DFT results

According to DFT-r2SCAN, an H atom (neighbours Ga at 1.57 Å (which has 3 O); nearest O at 2.39 and 2.70 Å) at an O vacancy holding one H (charge 0; as H on metal; the missing O was bonded to 3 Ga; nearest metals Ga at 1.8 Å, Ga at 2.1 Å, Ga at 2.3 Å, Zn at 2.8 Å and Ga at 3.1 Å) in amorphous In-Ga-Zn oxide (In:Ga:Zn = 1:4:1) (remark: not checked against measurements; a learned potential made the glass; this form is never the stable one in HSE06) has an isotropic ¹H hyperfine coupling of 5.9 MHz, a principal ¹H hyperfine value (smallest in size) of 4.5 MHz, a principal ¹H hyperfine value (middle in size) of 4.6 MHz and a principal ¹H hyperfine value (largest in size) of 8.7 MHz.

At the LAK on r2SCAN geometries level, an H that isn't a hydroxyl's at an O vacancy holding one H (charge 0; with one electron trapped on metals) in InGaZnO<sub>4</sub> (amorphous, quench rate = 3 K/ps) (remark: not checked against measurements; a learned potential made the glass; such forms are almost never the stable ones; most sites may ionize in a larger cell; some sites aren't minima in HSE06; some sites have a separate and much higher structure than the next lower charge's) shows an isotropic ¹H hyperfine coupling (mean over the 3 sites where it's bonded to 2 Zn) of 88 MHz.

According to HSE06 on r2SCAN geometries, an H atom (neighbours In at 1.83 Å (which has 4 O), In at 2.13 Å (5 O); nearest O at 2.83 and 2.86 Å) at an O vacancy holding one H (charge 0; as H on metal; the missing O was bonded to 3 In; nearest metals In at 2.0 Å, In at 2.3 Å, Zn at 2.8 Å, In at 2.8 Å and Zn at 3.2 Å) in amorphous indium-zinc oxide (1:1 In:Zn) (remark: not checked against measurements; a learned potential made the glass; it may ionize in a larger cell; this form is never the stable one in HSE06) has an isotropic ¹H hyperfine coupling of 30.5 MHz, a principal ¹H hyperfine value (smallest in size) of 28.8 MHz, a principal ¹H hyperfine value (middle in size) of 29.3 MHz and a principal ¹H hyperfine value (largest in size) of 33.5 MHz.

According to LAK on r2SCAN geometries, an H atom (neighbours Ga at 1.67 Å (which has 3 O), Ga at 1.97 Å (4 O); nearest O at 2.50 and 2.51 Å) at an O vacancy holding one H (charge 0; as H on metal; the missing O was bonded to 3 Ga; nearest metals Ga at 1.5 Å, Ga at 1.7 Å, Ga at 2.7 Å, Ga at 2.8 Å and Ga at 3.4 Å) in amorphous Ga2O3 (remark: not checked against measurements; a learned potential made the glass; this form is never the stable one in HSE06) has an isotropic ¹H hyperfine coupling of 152 MHz, a principal ¹H hyperfine value (smallest in size) of 145 MHz, a principal ¹H hyperfine value (middle in size) of 147 MHz and a principal ¹H hyperfine value (largest in size) of 164 MHz.

At the DFT-r2SCAN level, an H atom (neighbours Zn at 1.68 Å (which has 4 O), In at 2.02 Å (4 O); nearest O at 2.69 and 2.78 Å) at an O vacancy holding one H (charge 0; as H on metal; the missing O was bonded to 1 In, 1 Ga and 1 Zn; nearest metals Ga at 1.8 Å, Zn at 2.2 Å, In at 2.5 Å, Zn at 3.2 Å and Ga at 3.2 Å) in amorphous In-Ga-Zn oxide (In:Ga:Zn = 1:2:1) (remark: not checked against measurements; a learned potential made the glass; this form is never the stable one in HSE06) shows an isotropic ¹H hyperfine coupling of 45.3 MHz, a principal ¹H hyperfine value (smallest in size) of 40.3 MHz, a principal ¹H hyperfine value (middle in size) of 41.0 MHz and a principal ¹H hyperfine value (largest in size) of 54.5 MHz.